Calculated properties

At the DFT (PBEsol) level, a P atom occupying a Se lattice site in Hf6FeSe2 (No. 157) (1 in every 6 substituted) shows a N(E) within ~0.4 eV of E_F of 0.674 states/eV per atom.

At the HSE06 hybrid DFT level, a Cd atom occupying a Zn lattice site (14-fold site) in Pd4Zn2GaSn (No. 123) (1 in every 8 substituted) shows a N(E) within ~0.4 eV of E_F of 0.280 states/eV per atom.